rev-vdW-DF2 predicts that pseudomorphic Ru on bare c-TaN(100) (remark: the same calculation in r2SCAN+rVV10 missed its lab check on wetting; includes a change of the substrate itself; a soft, vacancy-free slab, unlike the real crystal) has an energy per atom to add ML 3, referenced to strain-free bulk metal of 0.15 eV.